DFT results

We ran r2SCAN+rVV10 on the band of the O-H stretch of weakly hydrogen-bonded OH bonded to Si (the lower in wavenumber of 2 such; one mode per cell) at the reacting site before the step Mg-O-H* + Hf(NMe2)4 → Mg-O-Hf(NMe2)3* + HNMe2 (earlier: MgCp2 binds at O-H and loses Cp as CpH, then H2O replaces the grafted group's Cp with OH, releasing CpH) on α-cristobalite SiO₂(101) slab bearing 4.9 single silanols (≡Si-OH) per square nanometer of surface (1.6 nm² per periodic cell) (remark: such values missed their lab check in r2SCAN+rVV10; other bonds also changed, which the equation doesn't show; rough for a hydrogen-bonded group) and found that its Morse-corrected vibrational frequency is 3433 1/cm.